Computed values

We ran HSE06 on CuAlF5 [Immm] and found that its maximum site-projected spin moment is 0.868 Bohr magnetons.